SrAlAuS3 [Cmcm] by MS1 => mean electron effective mass 0.47 m_e
MgCu2SiTe3Se [Cm] by MS0 (remark: doubtful) => mean electron effective mass 0.34 m_e